First-principles data

## ScLa4Mg3(110) (space group P4/mmm, no. 123), 13.7 Å thick
HSE06 results
remark: doubtful: the cells may differ in a second way, such as a distortion that only some of them made, so their differences needn't come from the stated change
work function: 3.00 eV

## Ca2Mg4Zn, (0001) film, about 15 Å thick (on the ordered crystal's own axes), with Li for the outermost Mg
LDA results
work function: 3.45 eV

## Zn3Ta(0001) (space group P63/mmc, no. 194), 15.5 Å thick
r2SCAN+SOC results
work function: 4.30 eV

## Y3GeTe2(100) (space group Immm, no. 71), 6.3 Å thick
HISS results
work function: 3.37 eV

## CoAu2Zn5, (100) film, about 8 Å thick (on the ordered crystal's own axes), with Ag for the outermost Au
SOGGA results
work function: 4.44 eV

## ZnRh2Y2(010) (space group Immm, no. 71), 11.6 Å thick
LDA results
work function: 3.35 eV

## PtSn2 (space group P21/c), (100) surface, 12.1 Å film
PBEsol results
work function: 4.33 eV

## AgPd2Sb, (110) slab, ca. 9 Å thick, in the ordered crystal's own setting, outermost Ag sites occupied by Au
mBEEF results
work function: 4.99 eV

## ZnPtSr2(010) (space group Amm2, no. 38), 6.7 Å thick
r2SCAN results
work function: 3.12 eV

## hafnium diselenide, Se-site As in a sheet, 1/32 substitution
LDA results
remark: doubtful
work function: 5.94 eV

## ordered Hf0.25Ti1.75N(010) (space group Imm2, no. 44), 3.5 Å thick
r2SCAN results
work function: 3.74 eV

## NiPtFe4(110) (space group Pmmm, no. 47), 4.2 Å thick
HSE06 results
work function: 4.72 eV

## BaLaNi2As2 (space group P-3m1), (11-20) surface, 6.2 Å film
HSEsol results
work function: 3.42 eV

## In5Ag, (010) slab, t ≈ 13 Å, outermost In atoms replaced with Cd
optB88-vdW results
work function: 4.17 eV

## Co2Nb(10-10) (space group P63/mmc, no. 194), 4.1 Å thick
PBEsol results
work function: 4.17 eV

## Cu2Ni3Co(11-20) (space group P3m1, no. 156), 6.2 Å thick
HSE06 results
work function: 4.13 eV

## In6Pt4Ba(001) (space group I-42m, no. 121), 10.0 Å thick
optB88-vdW results
work function: 3.91 eV

## bismuth telluride, Te-site Cl (site 2 of 3) in a sheet, 1/18 substitution
LDA results
remark: doubtful
work function: 4.29 eV

## MoTa(100) (space group C2/m, no. 12), 11.9 Å thick
r2SCAN results
work function: 3.93 eV

## MoTiGe4(110) (space group F222, no. 22), 6.4 Å thick
r2SCAN+SOC results
work function: 4.49 eV

## Co3Zn2Ge2 (space group R-3m), (0001) surface, 19.3 Å film
r2SCAN results
work function: 4.18 eV

## Ni8Pt(100) (space group I4/mmm, no. 139), 15.0 Å thick
PBEsol results
work function: 4.70 eV

## RuYSi(100) (space group P4/nmm, no. 129), 6.2 Å thick
HISS results
work function: 3.79 eV

## NiTa8(110) (space group I4/mmm, no. 139), 13.5 Å thick
r2SCAN results
work function: 4.88 eV

## NiCu2AsS4(100) (space group I-42m, no. 121), 7.8 Å thick
r2SCAN results
work function: 5.21 eV

## AuBaO2(110) (space group C2/m, no. 12), 8.8 Å thick
r2SCAN results
work function: 5.12 eV

## Au4Pd3Y(100) (space group Immm, no. 71), 9.9 Å thick
r2SCAN+SOC results
work function: 4.44 eV

## AlCuV, (001) slab, t ≈ 8 Å, outermost Cu atoms replaced with Ag
HSE06 results
work function: 4.51 eV

## Ni4La3Si2(010) (space group C2/m, no. 12), 8.0 Å thick
HSE12 results
work function: 3.47 eV

## Sc3AsS2(10-10) (space group P-3m1, no. 164), 9.6 Å thick
HSE06 results
work function: 3.63 eV

## ZnSr2Ba, (110) slab, ca. 8 Å thick, in the ordered crystal's own setting, outermost Ba sites occupied by K
HSE06 results
work function: 2.51 eV

## Ni4YSb2(100) (space group P42/mnm, no. 136), 11.1 Å thick
HISS+SOC results
remark: doubtful: the cells may differ in a second way, such as a distortion that only some of them made, so their differences needn't come from the stated change
work function: 4.32 eV